First-principles data

dissociation of CH$_{3}$CHF⁻ into CH$_{3}$CF⁻ and H in the gas phase, parent molecule: 1-fluoroethyl radical by ωB97M-V//ωB97X-D3(BJ) (remark: not checked against measurements) -> dissociation energy D_0 3.55 eV